Within ωB97M-V/SMD//B3LYP-D4, the breaking of the Ge-Si bond in a cluster model of SiGe, GeH$_{2}$(SiH$_{3}$)-SiH$_{3}$, on reaction with OH⁻ in the aqueous phase (4 further explicit waters, etchant at 1 mol/L, direct path with no adduct) (remark: this method missed its lab check; no saddle was found, so a constrained structure stands in for it) is found to have a G(TS1) − G(separated reactants) at 25 °C (forming Ge–O and breaking Ge–Si with H transfer) of 115.7 kJ mol⁻¹.